DFT results

r²SCAN+rVV10 predicts that triclinic C₁₂H₁₈N₄NiO₃ (No. 2) has an average electron effective mass of 4.10 m_0. r²SCAN+U+rVV10 predicts that monoclinic FeSeBr₇ (No. 7) has a C11 of 21.3 GPa, a C12 of 6.1 GPa, a C13 of 7.5 GPa, a C22 of 21.7 GPa, a C23 of 10.1 GPa and a C33 of 12.8 GPa. r²SCAN+rVV10 predicts that rhombohedral antimony has an imaginary part of the interband dielectric function at 0.5 eV of 83, an imaginary part of the interband dielectric function at 0.75 eV of 74, an imaginary part of the interband dielectric function at 1 eV of 68, an imaginary part of the interband dielectric function at 1.25 eV of 62, an imaginary part of the interband dielectric function at 1.5 eV of 55 and an imaginary part of the interband dielectric function at 2 eV of 47. r2SCAN meta-GGA gives tetragonal Rh₃PtGa₄ (No. 139) a R at λ = 450 nm of 46 %, a R at λ = 550 nm of 46 %, a R at λ = 633 nm of 44 % and a R at λ = 650 nm of 44 %. r2SCAN meta-GGA predicts that orthorhombic Sr₃CaRh (No. 46) has a zz component of the Ca electric-field-gradient tensor in its principal axis system of -2.04 ×10²¹ V/m², a (V_xx − V_yy)/V_zz at the Ca site of 0.42, a modulus of the calcium nuclear quadrupole coupling e²Qq/h of 2.01 MHz, a maximum calcium nuclear quadrupole resonance (NQR) frequency of 0.424 MHz, a zz component of the Rh electric-field-gradient tensor in its principal axis system of -5.42 ×10²¹ V/m² and a (V_xx − V_yy)/V_zz at the Rh site of 0.14. r²SCAN+rVV10 predicts that triclinic C₂H₅N₁₁O₂ (No. 2) has a minimum H–N interatomic distance of 1.03 angstrom, a minimum O–N interatomic distance of 1.22 angstrom, a NN N–N separation of 1.30 angstrom and a minimum C–N interatomic distance of 1.32 angstrom. r2SCAN meta-GGA predicts that hexagonal Fe₃GaGe₂ (No. 191) has an imaginary part of the interband dielectric function at 0.5 eV of 46, an imaginary part of the interband dielectric function at 0.75 eV of 31, an imaginary part of the interband dielectric function at 1 eV of 25, an imaginary part of the interband dielectric function at 1.25 eV of 28, an imaginary part of the interband dielectric function at 1.5 eV of 28 and an imaginary part of the interband dielectric function at 2 eV of 25. r2SCAN meta-GGA gives orthorhombic Sc₄ZnS₂ (No. 63) a 3d-projected electron count per Sc site in the occupied bands of 2.0, a centre of gravity of the occupied Sc 3d states with respect to the Fermi energy of -2.11 eV, a 3d-projected electron count per Zn site in the occupied bands of 9.9, a centre of gravity of the occupied Zn 3d states with respect to the Fermi energy of -7.12 eV, a 3p-projected electron count per S site in the occupied bands of 4.7 and a centre of gravity of the occupied S 3p states with respect to the Fermi energy of -5.43 eV. r2SCAN meta-GGA predicts that rhombohedral Na₃Sc₃SnO₈ (No. 166) has a 2p-projected electron count per O site in the occupied bands of 5.1 and an occupied O 2p band centre relative to the VBM of -1.43 eV. r2SCAN meta-GGA gives monoclinic P₂I₂O₉ (No. 9) an atomic volume of 15.4 Å³ per atom. r2SCAN meta-GGA gives hexagonal Ca₃ZnAl₃Ge₂ (No. 189) a bare conduction-electron plasma energy E_p of 3.21 eV, a minimum unscreened ħω_p over polarizations of 3.05 eV, a first (lowest) plasmon energy of 13.85 eV, a Q_LSP (−ε′/ε″) at 633 nm of 0.02, a solar absorptance α_s (opaque) of 43 % and a light transmittance τ_v of a 10 nm layer of 18 %. r2SCAN meta-GGA predicts that orthorhombic MoPt₂ (No. 63) has a zz component of the Mo electric-field-gradient tensor in its principal axis system of 4.53 ×10²¹ V/m², a (V_xx − V_yy)/V_zz at the Mo site of 0.77, a modulus of the molybdenum nuclear quadrupole coupling e²Qq/h of 2.41 MHz and a maximum molybdenum nuclear quadrupole resonance (NQR) frequency of 0.662 MHz. r2SCAN meta-GGA gives tetragonal Ca₅Cu₃ (No. 123) a DOS(E_F) of 0.80 per eV per atom. r2SCAN meta-GGA gives Ir2AuSi4 (R-3m) an electronic density of states N(E_F) with SO coupling of 0.34 per eV per atom. r²SCAN+rVV10 shifted to the HSE06 gap predicts that orthorhombic Ba₃SiAs₄ (No. 62) has a refractive index in the long-wavelength limit of 3.35, an ε_∞ of 11.3, an optical constant n at 589 nm of 4.20, a birefringence Δn at long wavelengths of 0.423, a double refraction for 589 nm light of 0.901 and an optical absorption edge at 1 μm⁻¹ (direct transitions only) of 1.74 eV. r²SCAN+rVV10 predicts that monoclinic IrWSe₄ (No. 8) has an incompressibility of 47 GPa.